[HSE06] MgO in Fm-3m, Pd on Mg's site, net spin 2 μB at charge 0 and 1 μB at charge -1 (remark: such energies were too low in their lab check): vertical emission energy for radiative electron capture at charge state 0 = 0.90 eV, vertical optical transition energy for electron ionization at q = -1 = 3.62 eV, vertical transition energy for radiative hole capture, initial charge state -1 = 2.92 eV, vertical photoionization energy for hole emission from charge state 0 = 5.64 eV
[HSE06] rutile GeO2 in P42/mnm, Al on Ge's site next to Al on Ge's site, charge 0, spin 1, about Cs symmetry, nucleus: Al with 6 O at 1.85 to 2.02 Å, part of the defect, 2.02 Å from the atom with the most spin (remark: the isotropic part lacks core polarization): aluminum-27 A-tensor principal value closest to zero = -5.82 MHz, principal ²⁷Al hyperfine coupling of second-largest magnitude = -7.18 MHz, ²⁷Al principal hyperfine constant Aii (largest in magnitude) = -7.55 MHz
[DD-r2SCAN] InGaZnO4 (indium gallium zinc oxide) in No. 10, F substitutional on O adjacent to a Li substitutional on Zn, cation-ordered structure, O site coordinated by 3 In + 1 Zn (mean distance 2.12 Å), total magnetic moment 2 μB for q = +2 and 1 μB for q = +1 (remark: such values missed their lab check): effective harmonic phonon energy of the q = +2 potential energy curve in the +2/+1 configuration coordinate diagram = 30 meV, structural relaxation energy of the q = +1 state from the atomic positions of the q = +2 state = 1.35 eV, Huang–Rhys factor in charge state +1, starting from the geometry of charge state +2 = 36, effective harmonic phonon energy of the q = +1 potential energy curve in the +2/+1 configuration coordinate diagram = 34 meV, emission bandwidth at 0 K for electron capture by a center of charge +2 = 0.55 eV
[HSE06 ΔSCF on r2SCAN geometries] amorphous In-Ga oxide (In:Ga = 1:2), O atom (of a hydroxyl; neighbours Ga at 1.96 Å (which has 5 O), In at 2.17 Å (6 O), In at 2.64 Å (7 O); H at 1.000 Å; 1.0 Å from the defect) at an O vacancy holding two H (charge +2; as one H on metal and a hydroxyl; the missing O was bonded to 1 In and 2 Ga; nearest metals Ga at 1.9 Å, In at 2.2 Å, Ga at 2.5 Å, Ga at 2.8 Å and Ga at 3.6 Å) (remark: a learned potential made the glass; without the cell's charged background, about 0.2 eV higher per unit of positive charge): O 1s core-level shift (CLS) from the mean O binding energy in the pristine film = 0.86 eV